First-principles data

Compound  Space group  Theory  Result
O15Sr5Ta4  P-3m1  r2SCAN shifted to the HSE06 gap  refractive index at 589 nm (across c) 2.09; refractive index at 589 nm (along c) 2.01
BaLaZnRuO6  P1  r2SCAN shifted to the HSE06 gap  refractive index at 589 nm (at 8° from c) 2.51; refractive index at 589 nm (at 20° from b) 2.53; refractive index at 589 nm (at 56° from a) 2.56
O3Zr2  Pnma  r2SCAN shifted to the HSE06 gap  refractive index at 589 nm (along a) 3.22; refractive index at 589 nm (along b) 4.47; refractive index at 589 nm (along c) 3.58
GdTe6Tl9  I4/m  r2SCAN+rVV10 shifted to the HSE06 gap  refractive index at 589 nm (across c) 5.14; refractive index at 589 nm (along c) 5.42